When ScHfTi in P-6m2 is calculated with r2SCAN, the NN Sc–Ti separation is 2.80 Å and the smallest hafnium–hafnium separation d_min is 3.07 Å.